Simulation summary

We ran PBEsol on the Nb2V3Mo2(10-11) surface in R-3m, no. 166 (3.7 Å film) and found that its work function is 3.87 eV.
We ran HSE06 on P_C (next to 2 Hf and 4 V) in Hf2VC3 in I4/mmm, no. 139 (1 in 15) and found that its density of states within about 0.4 eV of the Fermi level is 0.211 states/eV per atom.
When the Mg2ZrO4(010) surface in C2/m, no. 12 (6.6 Å film) is calculated with r²SCAN+rVV10, the electron affinity is 1.86 eV.
We ran r2SCAN on Sc3Ru2Ir in P-3m1 and found that its volume is 16.3 Å³/atom.
When Cs2PbBr4 in C2/m, no. 12 is calculated with PET-OMAD-S (machine-learned potential), the shear modulus (Hill average) is 7.93 GPa, the Young's modulus (Hill average) is 20.32 GPa, the Poisson's ratio (Hill average) is 0.282, the longitudinal speed of sound in a polycrystal is 2.308 km/s, the transverse speed of sound in a polycrystal is 1.272 km/s and the elastic Debye temperature is 125.1 K.
When the Fe5CoNi4(110) surface in P4/mmm, no. 123 (5.2 Å film) is calculated with r2SCAN, the net magnetic moment is 2.01 μB/atom.
We ran HSE06 on V_Se⁰ (site 3 of 3) in ordered ZnS0.25Se0.75 in Cm, no. 8 (32-atom cell, from the pure elements) (remark: doubtful: it includes the strain energy of another functional's geometry) and found that its formation energy is 3.70 eV.
We ran AM05 on ZnCdGePbAs4 in C2, no. 5 (remark: doubtful: it includes the strain energy of another functional's geometry) and found that its energy of mixing from Zn2GePbAs4 and Cd2GePbAs4 in the I-42m structure is 0.972 meV/atom.
We ran HSE06 on the (110) surface of Pd7SnP2 in Fmmm (7.9 Å film) and found that its density of states within about 0.2 eV of the Fermi level is 0.307 states/eV per atom.
When the ordered MnP0.5As0.5(010) surface in Pmn2_1, no. 31 (10.6 Å film) is calculated with HSE06, the computed band gap is 0.00 eV.
When ordered Ta0.5Nb1.5C in Pmn2_1, no. 31 is calculated with HSE06, the computed band gap is 0.00 eV.
We ran PBEsol on MgSc2Hf in P4/mmm, no. 123 and found that its elastic constant C13 is 47.33 GPa, its elastic constant C33 is 85.09 GPa, its elastic constant C44 is 58.16 GPa, its Poisson's ratio (Hill average) is 0.254, its longitudinal speed of sound in a polycrystal is 4.525 km/s and its transverse speed of sound in a polycrystal is 2.597 km/s.
We ran r²SCAN+D3(BJ)-ATM on zirconium diboride (ZrB2) in P-3m1, no. 164 and found that its density of states within about 0.4 eV of the Fermi level is 0.091 states/eV per atom.
We ran PBEsol on F_i⁰ in ScAl2N3 in Cm, no. 8 (36-atom cell, from the pure elements) and found that its formation energy is -0.65 eV.
When CaSc4Pd5 in P4/mmm, no. 123 is calculated with PBEsol, the bulk modulus is 102 GPa.
We ran PBEsol on Fe_Co (site 1 of 2) in Ti3TaCo8 in P-4m2, no. 115 (6.25% Fe) (remark: doubtful) and found that its net spin moment of the cell is 3.119 μB.
When a neutral Li-on-Y antisite in LiYS2 in I41/amd (32-atom cell, from the pure elements) is calculated with r²SCAN+D3(BJ), the formation energy is 6.48 eV.
When ordered In0.125Ga0.875Te0.125Se0.875 in P1, no. 1 is calculated with GW (G₀W₀@r²SCAN), the computed widest gap near the Fermi level is 1.727 eV and the computed gap between filled and empty levels is 1.727 eV.
When the TiTaMo3(010) surface in Fmm2, no. 42 (9.1 Å film) is calculated with r²SCAN+SOC, the work function is 4.66 eV.
When the V3Ga2(100) surface in P4/mbm, no. 127 (6.5 Å film) is calculated with HISS (remark: doubtful: it includes the strain energy of another functional's geometry), the surface energy is 2.75 J/m2.
When Bi2Si3O9 in P6_3/m, no. 176 is calculated with rev-vdW-DF2 (remark: doubtful: it includes the strain energy of another functional's geometry), the formation energy is -2.41 eV/atom.
We ran HSE12 on the Nb4VIr5(110) surface in P4/mmm, no. 123 (6.0 Å film) and found that its computed band gap is 0.00 eV.
We ran PBEsol on the (110) face of sodium ozonide (NaO3) in Imm2, no. 44 (13.4 Å film) and found that its work function is 4.36 eV.
We ran HISS on the HfV2O6(110) surface in C2/m, no. 12 (9.7 Å film) (remark: doubtful: it includes the strain energy of another functional's geometry) and found that its surface energy is 1.06 J/m2.
We ran r2SCAN on the Hf2CSe(11-20) surface in P6_3/mmc, no. 194 (6.8 Å film) and found that its mean distance to the nearest neighbour is 2.338 Å, its distance between the film's outermost nuclei is 5.915 Å and its shortest distance between two atoms is 2.198 Å.
When the CsMo3S3(10-10) surface in P6_3/m, no. 176 (8.0 Å film) is calculated with LDA, the computed band gap is 0.00 eV.
We ran PBEsol on the Ti4CrPd3(110) surface in P4/mmm, no. 123 (8.3 Å film) and found that its net magnetic moment is 0.08 μB/atom.
When ordered NaMo0.5W0.5In2F6 in I4/mmm, no. 139 is calculated with PBEsol (remark: doubtful: two programs disagree under PBEsol), the net magnetic moment is 0.08 μB/atom.
We ran r²SCAN+D4 on ordered In0.5GaAl0.5O3 in R-3, no. 148 and found that its hole mass (harmonic mean over directions) is 1.872 m_e.
We ran TPSS on Ru5Co7 in P3m1, no. 156 and found that its density of states within about 0.4 eV of the Fermi level is 1.076 states/eV per atom, its spin polarisation near the Fermi level is -25.96 % and its largest spin moment on one atom is 1.822 μB.
We ran PBEsol on La_i⁰ in Sr2LaRh in Cm, no. 8 (36-atom cell) and found that its density of states within about 0.4 eV of the Fermi level is 0.885 states/eV per atom.
When the (100) face of tantalum diboride (TaB2) in I4_1/amd, no. 141 (9.5 Å film) is calculated with PBEsol, the work function is 5.09 eV. Measurements on TaB2 (P6/mmm) find a work function of 4.06 eV (extrapolated to 0 K from linear high-temperature dependence).